Calculated properties

α-cristobalite SiO$_{2}$(101) terminated by 4.9 non-geminal single silanol groups per nm², reaction O-MoCl4* + H2O2 → O-MoCl3(OOH)* + HCl (co-reactant's ligand exchange; following O-H* + MoCl5 → O-MoCl4* + HCl; the grafted Mo is bonded to one O of the surface), lateral cell area of 1.63 nm² by HSE06-D3(BJ)//r2SCAN+rVV10 with a CCSD(T) cluster correction (remark: r2SCAN+rVV10 missed its lab check on barriers; a lower path may exist; the saddle may be that of another motion) => activation barrier relative to the adsorbed state 0.98 eV, apparent activation energy (TS relative to the separated reactants) -0.04 eV
otherwise H-terminated Si(110), reaction Si(SiH3)4(g) → Si(SiH3)3* + SiH3* (dissociative adsorption) at two bonded surface atoms (bare Si and bare Si), lateral cell size 1.25 nm² by r2SCAN+rVV10 => Si-Si distance at the transition state (a bond that the reaction forms, shorter of two) 2.40 Å, Si-Si distance at the transition state (a bond that the reaction forms, longer of two) 2.64 Å, Si-Si distance at the transition state (a bond that the reaction breaks) 2.53 Å
bare tungsten (110) substrate, band of the antisymmetric W-O stretch of O bonded to Mo and three W (one mode per cell) at the reacting site after the step MoO2Cl* → MoO2* + Cl* (earlier: MoO2Cl2 dissociates at its bond to Cl), A$_{cell}$ = 1.1 nm² by PBEsol (remark: other bonds also changed, which the equation doesn't show; the product may have lower forms) => ⟨d⟩ of the stretching bonds 2.157 angstrom
CaO:Zn (rock salt, 1 Zn_Ca in 16 f.u.), space group I4mm, zero stress, pseudocubic axes with a ≤ b ≤ c by r2SCAN+rVV10 (remark: not checked against measurements; functionals give different space groups) => lattice parameter a 4.746 angstrom, b 4.746 angstrom, unit cell parameter c 4.747 angstrom, volume per f.u. 26.73 Å3
Sn-O bond-breaking step in wet etching of a tin-oxo resist by aqueous HF (cluster model Sn(OH)$_{3}$-OSn(OH)$_{2}$CH$_{3}$), extra explicit waters: 3, etchant: 1 M, path: new group binds to the metal first by B3LYP-D4/C-PCM (remark: this method missed its lab check; the metal has fewer neighbors than in many solids, so may react far more easily than its film; the metal may hold too few waters; ωB97M-V's barriers on metals are below measured ones; forms with a further bridge, which can be much lower, were left out) => free energy rise between the two structures that determine the ωB97M-V barrier (25 °C) 36.1 kJ/mol
hydroxylated α-Al$_{2}$O$_{3}$ (0001) facet with bridge-bonded OH at a surface concentration of 15.3/nm², N atom (in a molecule with no bond to the surface; bonded to 2 C and Si; accepting an H bond from O; one of 2 alike) of intact adsorbed SiMe2(NMe2)2, at a coverage of 0.73/nm² by PBEsol ΔSCF on r2SCAN+rVV10 geometries (remark: its lab check passed, but had no case like this) => E$_{B}$(N 1s) (adsorbate-free surface E$_{vac}$ = 0, calibrated to one experimental line) 403.34 eV
tetragonal P4mm PbZr$_{0.5}$Ti$_{0.5}$O$_{3}$(001) ferroelectric capacitor with Ni(001) electrodes under short-circuit boundary conditions, 16 cation planes thick, ending in (Zr,Ti)O2 below and PbO above, ordered alloy, fcc Ni strained to fit the film, single domain, polarized toward the top interface, at the interface that the polarization points toward by r2SCAN+rVV10 (remark: not checked against measurements) => interplanar distance from the film's interfacial cation layer to the nearest electrode plane 2.22 angstrom, buckling of the first electrode layer 0.48 angstrom, net Bader charge on the half of the electrode adjacent to the interface -0.48 e/nm², mean magnetic moment in the electrode's first plane 0.64 μB, average net charge on the film's outermost oxygen atoms from Bader analysis -1.20 e, height of the film's outermost O atom relative to its last cation plane -0.19 angstrom
CoSi$_{2}$ (Fm$\bar{3}$m), O bound to the Co vacancy, O coordinated by 2 Si by r2SCAN => O vibrational energy ħω (lowest of three modes, frozen host lattice) 26 meV, second-lowest of the three local vibrational mode energies of O (host atoms fixed) 55 meV, ħω_max of the three O modes (fixed host) 69 meV
the reaction Rh(CH2CHCHCH2)(Cp)* → Rh(cyclo[CCHCHCHCH])(CH2CHCHCH2)* + H* on Rh(211) precovered with 7.9 O per nm², 1.78 nm² cell by harmonic transition-state theory on rev-vdW-DF2 (remark: this method missed its lab check on clean surfaces' barriers; the surface itself rearranges; the layer rearranges into a higher form than its reference, and a lower one may exist; may be too fast, as any rise to the separated fragments isn't counted) => log10 k$_{fwd}$ (s⁻¹) at 200 °C 4.3, log10 k$_{fwd}$ (s⁻¹) at 300 °C 5.9, log10 k$_{fwd}$ (s⁻¹) at 400 °C 7.0, log10 γ (reaction probability per gas-phase collision with the surface, no blocking by the layer, 300 °C) 0.0
cadmium substituted into the Σ9 (221)[1$\bar{1}$0] symmetric tilt grain boundary of fcc aluminum, 1 Cd/(0.48 nm² GB), tension ⊥ GB, T = 0 K, fixed lateral cell, 80-site bicrystal, min. width 5.6 Å, GB–GB distance 14 Å, ε vs. clean bicrystal length, tension > 0 by r2SCAN => normal component of stress at 18% extension 9.0 GPa, normal component of stress at 19.5% extension 9.5 GPa, normal component of stress at 20.25% extension 9.7 GPa
amorphous phase of In-Ga-Zn-O with 1:1:4 cation stoichiometry, O atom (neighbours Ga at 1.82 Å (which has 5 O), Zn at 1.91 Å (4 O), In at 2.10 Å (6 O)), no defects, quench #6, broadening = 1 eV, energy calibrated to expt. ZnO peak by LAK with a full core hole on r2SCAN geometries (remark: not checked against measurements; a learned potential made the glass) => σ$_{peak}$ (O K-edge absorption, 1st of 3 peaks) 0.99 Mb, X-ray absorption cross-section σ at the 2nd of 3 O K-edge peaks 0.71 Mb, maximum cross-section of the 3rd of 3 peaks in the O K-edge absorption spectrum 0.43 Mb
Rh(CH$_{2}$CHCH$_{2}$)(CO)$_{2}$ adsorbate on RhSi(011) in the MnP structure type (axis setting b < a < c), Si-terminated and precovered with 12.6 H atoms per nm², lateral cell area: 1.58 nm² by rev-vdW-DF2 (remark: the layer rearranges into a higher form than its reference, and a lower one may exist) => d(Rh_ads–Si_surf), shortest 2.52 angstrom, shortest rhodium-rhodium bond from adsorbate to surface 2.77 angstrom, d(C_ads–Si_surf), shortest 1.93 angstrom, d(C_ads–Rh_surf), shortest 2.04 angstrom, max. Rh-C bond length (adsorbate) 2.33 angstrom, longest C-C bond length in the adsorbate 1.50 angstrom
AlF3, recoiling F atom, α-AlF3 structure, bonded to 2 Al, 176-atom cell at 0 K, kicked along [0.86 0.14 -1 0.32], 29° from pointing at a bonded neighbour, on a line that passes 0.9 Å from the Al atom 1.6 Å ahead by r2SCAN molecular dynamics => peak kinetic energy of any non-PKA atom (11.9 eV recoil) 2.8 eV, peak kinetic energy of any non-PKA atom (14.3 eV recoil) 3.4 eV, peak kinetic energy of any non-PKA atom (17.2 eV recoil) 4.0 eV, peak kinetic energy of any non-PKA atom (20.6 eV recoil) 4.7 eV, peak kinetic energy of any non-PKA atom (24.8 eV recoil) 5.5 eV, peak kinetic energy of any non-PKA atom (27.1 eV recoil) 5.9 eV
monoclinic ZrO2 (P21/c), Nb on Zr's site next to a vacancy of O, charge -2, spin 1/2, on the O site with 4 Zr at a mean 2.21 Å, about C1 symmetry, nucleus: Zr with 6 O at 2.11 to 2.24 Å, 3.12 Å from the atom with the most spin by DD-PBE0 on HSE06 geometries (remark: hardly checked against measurements for such a metal; the isotropic part is numerically unsure by about 3 MHz; the isotropic part lacks core polarization) => isotropic ⁹¹Zr HFCC -11.7 MHz
the reaction SiH2I2* → SiHI2* + H* on Co/Si-terminated CoSi(100) precovered with 1.9 (Cp) per nm², 1.56 nm² cell by r2SCAN+rVV10//rev-vdW-DF2 (remark: the same calculation in rev-vdW-DF2 missed its lab check on clean surfaces' barriers; it may split as it lands; the slab's lower magnetic state isn't used) => barrier height from the adsorbed reactant to the transition state 0.44 eV
amorphous phase of In-Ga-Zn-O with 2:1:1 cation stoichiometry, interstitial H (charge +1) by r2SCAN (remark: not checked against measurements; a learned potential made the glass; with the core hole its sign may differ; some sites aren't minima in HSE06; some sites include a lasting rearrangement of the glass) => spread (1σ) of the initial-state O 1s BE shift among 33 sites, each the average over O within 4 Å of the defect not in hydroxyls, relative to the same atoms in the defect-free structure 0.08 eV
short-circuited capacitor of tetragonal P4mm PbZr$_{0.5}$Ti$_{0.5}$O$_{3}$(001) with VN(001) electrodes, 17 cation planes thick, ending in (Zr,Ti)O2, ordered alloy, rock-salt VN strained to fit the film, abrupt single-domain model, planes counted from the interface that the polarization points away from by r2SCAN+rVV10 (remark: not checked against measurements) => mean Bader charge per cation in cation plane 13 2.46 e, mean Bader charge per cation in cation plane 14 1.40 e, mean Bader charge per cation in cation plane 15 2.45 e, mean Bader charge per cation in cation plane 16 1.39 e, mean Bader charge per cation in cation plane 17 2.18 e
amorphous In-Ga-Zn oxide (In:Ga:Zn = 1:1:2), O atom (bonded to 1 Ga and 3 Zn at 1.91 to 2.07 Å), defect-free, quenched sample 8 by r2SCAN (remark: such values missed their lab check; a learned potential made the glass; the sign means little, as η is near 1) => ¹⁷O quadrupole coupling constant (C_Q) -3.23 MHz, electric field gradient asymmetry parameter 0.97
one Pt adatom at the A step of Ag(111), the step with a square microfacet by PBEsol (remark: the same calculation in r2SCAN+rVV10 missed its lab check on metal adatoms; the adatom is metastable, as it's lower once it enters or rearranges the surface) => E$_{ads}$ at the step foot (vs. free atom, negative = bound) -5.355 eV
decomposition of Al(CH$_{3}$)Br* to AlBr* + CH$_{3}$* on D0₂₃-structured (I4/mmm) ZrAl$_{3}$(110) with Al termination by optB88-vdW//rev-vdW-DF2 (remark: the same calculation in rev-vdW-DF2 missed its lab check) => barrier height from the adsorbed reactant to the transition state 0.43 eV
NbSi$_{2}$ (P6$_{2}$22), potassium diffusion by exchange with a vacancy, replacing silicon, with a silicon-site vacancy as its partner by optB86b-vdW on r2SCAN geometries (remark: the same calculation in r2SCAN missed its lab check) => activation energy of diffusion at a fixed vacancy concentration 0.29 eV
baddeleyite-type HfO$_{2}$, Lu$_\text{Hf}$–Zr$_\text{Hf}$, charge 0, spin 1/2, about C1 symmetry, nucleus: Hf with 7 O at 2.04 to 2.20 Å, 2.11 Å from the atom with the most spin by DD-PBE0 on HSE06 geometries (remark: the isotropic part lacks core polarization) => isotropic hyperfine coupling constant of ¹⁷⁷Hf -19.4 MHz, ¹⁷⁷Hf dipolar HFC A$_{dip}$ (A∥ = A$_{iso}$ + 2A_dip) -0.73 MHz
amorphous phase of In-Ga-Zn-O with 10:1:1 cation stoichiometry, O atom (neighbours In at 2.11 Å (which has 5 O), In at 2.20 Å (6 O), In at 2.24 Å (6 O), In at 2.27 Å (6 O)), no defects, quench #5, broadening = 1 eV, energy calibrated to expt. ZnO peak by r2SCAN with half a core hole (remark: such values missed their lab check; a learned potential made the glass) => O K-edge absorption onset at a cross section of 0.25 Mb 531.58 eV, O K-edge absorption centroid position in the 528–548 eV window 538.42 eV, X-ray absorption peak energy E$_{p}$ (O K edge, 1st of 2 peaks) 533.3 eV, energy position of oxygen K-edge XANES peak 2 of 2 537.6 eV
SiHI$_{2}$(a) → SiI$_{2}$(a) + H(a) on Si-terminated Mo$_{3}$Si(110) predosed to a coverage of 14.8 F atoms/nm², lateral cell area: 1.35 nm² by harmonic transition-state theory on optB88-vdW//rev-vdW-DF2 (remark: the same calculation in rev-vdW-DF2 missed its lab check on clean surfaces' barriers; the surface itself rearranges; the layer rearranges into a higher form than its reference, and a lower one may exist; the layer has a lower arrangement that the search missed; may include a further rebuilding of the surface) => log10 k$_{fwd}$ (s⁻¹) at 200 °C 7.5, log10 k$_{fwd}$ (s⁻¹) at 300 °C 8.4, log10 k$_{fwd}$ (s⁻¹) at 400 °C 9.1
4H-SiC, La$_\text{C}$, 4H, h-site C, charge +2, 1 unpaired electron, La off-site, no free-carrier scattering, direction-averaged by HSE06 (partly with r2SCAN force constants) + T-matrix and Boltzmann transport (remark: the same calculation in r2SCAN missed its lab check on dopants that give free carriers; the defect's scattering is probably a little low; leaves out scattering by the defect's spin or reorientation; rough, as it's largely extrapolated to long waves; from a small supercell, whose images affect the defect strongly) => lattice thermal conductivity κ$_{L}$ (300 K, 1e21 defects/cm³) 36.0 W m⁻¹ K⁻¹
oxygen vacancy (V_O) in the vicinity of the SiO$_{2}$/Ge(001) interface, 0.5 Å into the amorphous SiO2 from interface 1, total charge 0, reaction: Si-Ge + H2 → Si-H + H-Ge by HSE06 + transition-state theory with a kT/h prefactor (remark: one path at one site in one model; an end point may not be fully relaxed; may include a change elsewhere in the stack; more than one step, with one saddle converged; not checked against measurements) => zero-point-corrected log10 of the reverse reaction rate in s⁻¹ at 125 °C -8.1, zero-point-corrected log10 of the reverse reaction rate in s⁻¹ at 400 °C 0.7
HfN (Fm$\bar{3}$m), freestanding NW (wire axis ∥ [111], D = 0.61 nm), 20-atom Hf$_{10}$N$_{10}$ repeat unit by r2SCAN (remark: not checked against measurements; partly reconstructed from the ideal cut; magnetic here, unlike the bulk, perhaps spuriously) => excess energy with respect to bulk at 0 K 1.280 eV atom⁻¹, (E − E$_{bulk}$)/A at 0 K (A the nominal surface area) 2.74 J m-2
AlH(CH$_{3}$)$_{2}$* dissociating to AlH(CH$_{3}$)* + CH$_{3}$* on Al/Cu-terminated η2 CuAl(001) in the b < c < a axis convention by rev-vdW-DF2 (remark: this method puts whole depositions too far uphill) => ΔE$_{r}$ (each adsorbed species calculated separately) -0.30 eV
the aqueous cleavage of the Si-O bond of Si(OH)3-OAl(OH)3⁻ (a cluster model of a silicate of Al) by OH⁻, 3 further explicit waters, etchant at 1 mol/L, associative path by ωB97M-V/SMD//B3LYP-D4 (remark: this method missed its lab check; continuum solvation is poor at so high a charge; the metal has fewer neighbors than in many solids, so may react far more easily than its film; the metal may hold too few waters; forms with a further bridge, which can be much lower, were left out) => zero-point energy contribution to the Gibbs free energy of activation at 25 °C 17.4 kJ/mol, thermal enthalpy part of the Gibbs energy barrier at 25 °C -9.1 kJ/mol
amorphous In-Zn-O with In:Zn = 1:3, Zn atom (bonded to 4 O; 3.82 Å from the defect) at interstitial H (charge +1; as a hydroxyl; nearest metals Zn at 2.4 Å, In at 2.5 Å, Zn at 2.5 Å, In at 2.6 Å and Zn at 3.0 Å) by r2SCAN (remark: such values missed their lab check; a learned potential made the glass) => ⁶⁷Zn quadrupolar coupling constant C_Q -15.6 MHz, electric field gradient asymmetry parameter 0.86
amorphous Ga-Zn-O with Ga:Zn = 1:1, O atom (neighbours Ga at 1.89 Å (which has 3 O), Zn at 1.92 Å (4 O), Zn at 2.05 Å (4 O), Ga at 2.29 Å (5 O); 2.84 Å from the defect) at an O vacancy holding one H (charge 0; as H on metal; the missing O was bonded to 3 Ga; nearest metals Ga at 1.9 Å, Ga at 2.0 Å, Ga at 2.4 Å, Zn at 2.9 Å and Zn at 3.4 Å) by HSE06 on r2SCAN geometries (remark: a learned potential made the glass; it may ionize in a larger cell; this form is never the stable one in HSE06) => spin-up minus spin-down s-electron count in the atomic PAW sphere 0.006 electrons, n$_{p}$↑ − n$_{p}$↓ within the atomic PAW sphere 0.035 electrons
reaction Ir(EtCp)(cod)* → Ir(cod)* + (EtCp)* on Ir(211) precovered with 7.7 NH per nm², 1.82 nm² cell, cod: 1,5-cyclooctadiene by harmonic transition-state theory on r2SCAN+rVV10//rev-vdW-DF2 (remark: the same calculation in rev-vdW-DF2 missed its lab check on clean surfaces' barriers; an adsorbed state may be short-lived; the saddle has no imaginary mode on a rigid slab; DFT didn't follow the whole path; may be too fast, as any rise to the separated fragments isn't counted) => log10 k$_{fwd}$ (s⁻¹) at 200 °C 0.9, log10 k$_{fwd}$ (s⁻¹) at 300 °C 3.0, log10 k$_{fwd}$ (s⁻¹) at 400 °C 4.5